Simulation summary

- Cs6LiSn7Tl5 (Cm, #8): DFT (r2SCAN) net moment 0.00 μB/atom
- NdTe3Ti (C2/m, #12): HSE06+D3 (remark: 4f moments left out; the magnetic order is undecided) net moment 0.00 μB/atom
- AuIn2Sn (R-3m, #166): DFT (PBEsol) net moment 0.00 μB/atom
- BiCo2Pd (P3, #143): r2SCAN+rVV10 (remark: the magnetic order is undecided) net moment 0.92 μB/atom
- OZr3 (P-31m, #162): DFT (r2SCAN) net moment 0.00 μB/atom
- Fe3GaK4O8 (P21/c, #14): r2SCAN+U (remark: the magnetic order is undecided) net moment 0.00 μB/atom
- Cu3FeGaO9Rh3 (P3m1, #156): hybrid DFT (HSE06) (remark: the magnetic order is undecided) net moment 0.00 μB/atom
- boron trioxide (B2O3) (Imm2, #44): DFT (r2SCAN) net moment 0.00 μB/atom
- Sr2Ca3O5 (Pmmn): DFT (r2SCAN) net moment 0.00 μB/atom
- Lu3CdN (Pm-3m): DFT (r2SCAN) net moment 0.00 μB/atom
- bismuth(III) sulfate (Bi2(SO4)3) (C2/c, #15): r2SCAN+rVV10 net moment 0.00 μB/atom
- P4S24Zr11 (C2/m, #12): r2SCAN+rVV10 net moment 0.00 μB/atom
- GeTe4Tm2 (P2/c, #13): r2SCAN+rVV10 (remark: 4f moments left out) net moment 0.00 μB/atom
- Al4C4Mn (P63/mmc, #194): DFT (r2SCAN) net moment 0.00 μB/atom
- CSr6 (C2/m, #12): DFT (r2SCAN) (remark: the magnetic order is undecided) net moment 0.10 μB/atom
- AlIrS5Sr2 (P-1, #2): DFT (r2SCAN) net moment 0.00 μB/atom
- GaSi5 (Cmc21): DFT (r2SCAN) net moment 0.00 μB/atom
- Cu2SnTaTe5 (C2221, #20): r2SCAN+rVV10 net moment 0.00 μB/atom
- HfO4W (P-421m, #113): DFT (r2SCAN) net moment 0.00 μB/atom
- Ir2OS3 (P2/m, #10): r2SCAN+rVV10 (remark: the magnetic order is undecided) net moment 0.03 μB/atom
- cobalt(II) titanate (CoTiO3) (R-3, #148): r2SCAN+U net moment 0.00 μB/atom
- PtTaTe3 (P21/m, #11): r2SCAN+rVV10 net moment 0.00 μB/atom
- Mn3SiBi2 (P-1): r2SCAN+rVV10 net moment 0.37 μB/atom
- Nb2S4V (Pmma, #51): DFT (r2SCAN) net moment 0.00 μB/atom